[r²SCAN+rVV10] a parallel bilayer of MgCl2 in AbC AbC stacking, sites lettered from the bottom, anions in capitals (remark: not checked against measurements; the conduction edge is a shallow state that may depend on the vacuum's width): EC(Γ) − E_vac,top = -1.766 eV, layer 1 character of the conduction-band minimum (bottom layer = 1) = 50 %, layer 2 character of the conduction-band minimum (bottom layer = 1) = 50 %